First-principles data

At the PBE force theorem, Monte Carlo level, tetragonal Ru4FeHfGe2 (I41/amd) (transition: Curie) shows a Curie temperature by the force theorem of 410 K.
According to PBE force theorem, Monte Carlo, CaCu5-type Co5Y (transition: Curie) has a Curie temperature by the force theorem of 1031 K. Experiment gives Co5Y (P6/mmm) a Curie temperature of 978 K.
At the PBE force theorem, Monte Carlo level, monoclinic Cr2TlKSe4 (P2/m) (transition: Curie) shows a Curie temperature by the force theorem of 152 K.
At the PBE force theorem, Monte Carlo level, tetragonal Co5Fe4Ti (P4/m) (transition: Curie) shows a Curie temperature by the force theorem of 1443 K.